Simulation summary

Within HSE06, Zr5SSe4Te5 (P3m1) is found to have a computed E_gap of 0.0 eV.
LaMn2GeSi (I4mm) (+1% biaxial strain in the (001) plane) was studied in GGA-PBEsol, where its strain along the (001) plane normal equals -1.070 %.